Simulation summary

With r2SCAN+rVV10, we obtain for InSe(0001) (P63/mmc) on a tetragonal CdZnTe2(100) [zincblende (110)] substrate a work of separation W_sep of 0.170 J/m², a minimum interfacial distance of 3.54 angstrom and an interfacial dipole energy of -0.0160 eV. Calculations on orthorhombic Rh2O3(001) on a cubic MgTe2(110) substrate with r2SCAN+rVV10 yield a work of separation W_sep of 2.18 J/m², a minimum interfacial distance of 1.96 angstrom and an interfacial dipole energy of 1.19 eV. With r2SCAN+rVV10 with HSE06 band edges, we obtain for a WSSe/PtSeS van der Waals heterostructure a conduction band discontinuity ΔEc (positive if higher in WSSe) of 1.19 eV. Calculations on cubic NbRh3(100) on a tetragonal CaZnF4(001) substrate with r2SCAN+rVV10 yield a minimum interfacial distance of 2.02 angstrom and an interfacial dipole energy of -0.443 eV.